Simulation summary

Task: estimate the HISS result for an N dangling bond (backed by two Si) near the interface of Si3N4 on GaN(1-100) (3.4 Å into the amorphous Si3N4 from interface 2) (remark: one site in one model; shallow levels aren't counted).
Answer: most stable defect charge state with the Fermi energy at the valence-band maximum of GaN 1 e and most stable defect charge when the Fermi energy is at the bottom of the GaN conduction band -1 e

Q: What does HISS give for (V_O + N) near the interface of GaN(0001) with overlying Al2O3 (Al2O3/GaN interface #2 (N-polar, (000-1)), 1.1 Å on the amorphous Al2O3 side) (remark: one site in one model; shallow levels aren't counted)?
A: The most stable defect charge state with the Fermi energy at the valence-band maximum of GaN is 1 e and the most stable defect charge when the Fermi energy is at the bottom of the GaN conduction band is -1 e.

Q: What does DFT-r2SCAN give for interstitial H near the SiO2/GaN interfaces on both polar faces (1.5 Å into the amorphous SiO2 from interface 1, the Ga face, (0001), of GaN against SiO2, bonded to 1 O at charge +1, bonded to 1 Ga at charge -1) (remark: one site in one model; shallow levels aren't counted)?
A: The most stable defect charge state with the Fermi energy at the valence-band maximum of GaN is 1 e and the most stable defect charge when the Fermi energy is at the bottom of the GaN conduction band is -1 e.